crystal & space group & system & theory & Bader charge of the La atom (defect charge 0) [e] \\
\hline
Al8SbAs7 & F-43m & La on Al's site, an ordered alloy, on the 16e site with 4 As neighbours at a mean 2.48 Å & r2SCAN & 1.64 \\